First-principles data

| Crystal | Space group | Method | Width of the photon-energy range with hyperbolic dispersion [eV] | Mean ε2 over 800–2500 nm (interband only, no Drude term) |
|---|---|---|---|---|
| tetragonal AsCaIr2Si | P4/nmm | r²SCAN | 0.00 | 25 |
| hexagonal AsGe2Ti6 | P-62m | r²SCAN | 0.00 | 41 |
| tetragonal In3IrMg4 | P4/mmm | r²SCAN | 0.00 | 45 |
| trigonal B2Ca3GePd9 | P-3m1 | r²SCAN | 0.00 | 31 |
| orthorhombic Al13Mg3 | Amm2 | r²SCAN | 0.00 | 60 |
| Mg2Zn | Pnma | r²SCAN | 0.00 | 69 |
| BaAg2Sn | R-3m | r²SCAN | 0.00 | 23 |
| orthorhombic Al5IrLaNi | Imm2 | r²SCAN | 0.00 | 34 |
| Mg6GaAl2 | C2/c | r²SCAN | 0.00 | 89 |
| tetragonal PdRh2Y3 | P4/mmm | r²SCAN | 0.00 | 31 |
| La3Bi7 | Cmmm | r²SCAN+rVV10 | 0.00 | 47 |
| rhombohedral Cu12Sr2Zn5 | R-3m | r²SCAN | 0.00 | 53 |
| Sc4Ga3Sn | Imm2 | r²SCAN | 0.00 | 25 |
| tetragonal AgPt3Ti8 | P4/mmm | r²SCAN | 0.00 | 39 |
| Nb3Mo2Ir | Cmmm | r²SCAN | 0.00 | 57 |
| orthorhombic LaZn | Pnma | r²SCAN | 0.00 | 35 |
| orthorhombic C2ErNi | Amm2 | r²SCAN | 0.74 | 6.2 |
| trigonal Au4La2SbSn | P-3m1 | r²SCAN | 0.00 | 36 |
| orthorhombic Mg3Pd2Sc | Pmc2_1 | r²SCAN | 0.00 | 46 |
| monoclinic AgS2SeY4 | P2/m | r²SCAN | 0.00 | 25 |
| tetragonal LaNi4Zn8 | I4/mmm | r²SCAN | 0.00 | 34 |
| PtGeSi | P21/c | r²SCAN | 0.00 | 37 |
| LaScIr2Ga2 | P-3m1 | r²SCAN | 0.00 | 31 |
| hexagonal CuPbSm | P6_3/mmc | r²SCAN | 0.01 | 29 |
| orthorhombic Al4AuRhSr2 | Amm2 | r²SCAN | 0.00 | 32 |
| orthorhombic Ga4Mg3Pt4 | Immm | r²SCAN | 0.00 | 50 |
| SrLa2Ag2Al7 | R-3m | r²SCAN | 0.00 | 36 |
| tetragonal Ag5Al4 | I4/mmm | r²SCAN | 0.00 | 59 |
| monoclinic Ga3PdZr3 | C2/m | r²SCAN | 0.00 | 35 |
| monoclinic BaCu3Zn9 | C2/m | r²SCAN | 0.00 | 57 |
| La2Au4Zn3Sn | P-4m2 | r²SCAN | 0.00 | 45 |
| orthorhombic CaLa3Ru | Pmmm | r²SCAN | 0.00 | 35 |